Computed values

Within r2SCAN + spin-orbit coupling, holes in the valence band of Bi₄O₇ in P1̄, no. 2 (remark: The undoped crystal's own electrons and holes change the coefficient by 10 μV/K or more up to 10¹⁸ per cm³ at 900 K, and the second set's often at heavier doping and lower temperature too. Those values hang on the gap, and on giving electrons and holes the same relaxation time. r2SCAN usually makes a gap too narrow. HSE06 gives these bands a gap of 2.14 eV) is found to have a highest power factor over relaxation time (300 K) of 12 ×10¹⁰ W/(m K² s), a highest power factor over relaxation time (600 K) of 12 ×10¹⁰ W/(m K² s) and a highest power factor over relaxation time (900 K) of 13 ×10¹⁰ W/(m K² s).

Within r²SCAN, Ba8Zr3Sb4O24 in I4/mmm (at 600 K) is found to have a lattice thermal conductivity (a) of 2.3 W/(m K), a lattice thermal conductivity (b) of 2.3 W/(m K) and a lattice thermal conductivity (c) of 2.1 W/(m K).

Within r2SCAN+rVV10, black arsenic is found to have a highest mode slope of 1.6 cm-1/GPa, a highest mode Gruneisen parameter of 0.15, a least Gruneisen parameter of modes from 50 cm-1 of -3.9 and a bulk modulus of 27 GPa. Experimentally, As (R-3m) has a bulk modulus of 63.1 GPa (298 K).

Within r2SCAN+rVV10, tantalum triselenide in P2₁/m, no. 11 (remark: without LO-TO splitting) is found to have a highest zone-center phonon of 290 cm⁻¹.